Simulation summary

CaHF (F-43m)
functional: WC
median energy of optical excitations: 8.326 eV

Zr2PtS6 (P-31m), +2% biaxial strain in the (0001) plane
functional: HSE06+BSE
median energy of optical excitations: 3.975 eV

BiRhSe (P213), under 6 GPa
functional: r2SCAN
median energy of optical excitations: 2.222 eV

AgF3Li2 (P-3m1)
functional: EV93
median energy of optical excitations: 9.910 eV

Mg2O6TiZr (R3), (11-20) in-plane biaxial strain of +3%, no out-of-plane cell relaxation
functional: HSE06+BSE
median energy of optical excitations: 7.552 eV

ZnGeP2 (Pmn21)
functional: EV93
median energy of optical excitations: 3.895 eV

2H delafossite CuO2Y
functional: G0W0+BSE
median energy of optical excitations: 5.934 eV

F7GaRbSc (Immm)
functional: evGW0@r2SCAN
median energy of optical excitations: 18.82 eV

Al4As4InSb (I-4m2), under 8 GPa
functional: LAK
median energy of optical excitations: 4.963 eV

MgPbSe6Sn4 (C2/m)
functional: r2SCAN
median energy of optical excitations: 2.486 eV

Ag2GeMgSe4 (C2)
functional: r2SCAN+rVV10
median energy of optical excitations: 4.767 eV

In5Sb3S3 (Pmm2)
functional: r2SCAN
median energy of optical excitations: 3.804 eV

Ca2O6WZn (I4/m), keeping the Sr2ZnWO6 lattice
functional: r2SCAN
median energy of optical excitations: 7.305 eV

Cs2O4PTl (Imm2)
functional: PBEsol
median energy of optical excitations: 9.184 eV

I4Si (I-43m)
functional: r2SCAN+D3(BJ)
median energy of optical excitations: 7.260 eV

CaSnC2O6 (R-3)
functional: r2SCAN
median energy of optical excitations: 7.805 eV